BiInSe3 [R3m, No. 160], nanosheet, 2 layers
functional: LDA
remark: doubtful
mean electron mass: 0.14 electron masses

2H-CdI2 [P-3m1], sheet, 1 layer
functional: LDA
mean electron mass: 0.46 electron masses

Mg6SeTe5 [Cm, No. 8]
functional: GGA-PBEsol
mean electron mass: 0.19 electron masses

AlAs2Ga3PSb [Pm, No. 6]
functional: GGA-PBEsol
remark: doubtful
mean electron mass: 0.15 electron masses